Simulation summary

Task: estimate the AM05 result for Se_N in trigonal C6Cd2N6Ru (P-31m) (on 1 of 18 sublattice sites).
Answer: net magnetic moment of the simulation cell (spin only) 1 Bohr magnetons and maximum local spin moment 0.312 Bohr magnetons

Q: What does DFT-r2SCAN give for Bi substituting for Ge (5-fold site) in Fe2Ge3 (P-4c2) (1 in 24) (remark: doubtful)?
A: The net magnetic moment of the simulation cell (spin only) is 0.150 Bohr magnetons and the maximum local spin moment is 2.021 Bohr magnetons.